DFT results

Compound & Space group & Functional & Remark & Energy of formation [eV per atom] \\
\hline
ordered Sn1.5Si2.5Pb3 & #160 & OFR2 & doubtful: it includes the strain energy of another functional's geometry & 0.33 \\
ZnRh7 & #225 & PET-MAD-S 1.6 (machine-learned potential) & - & -0.11 \\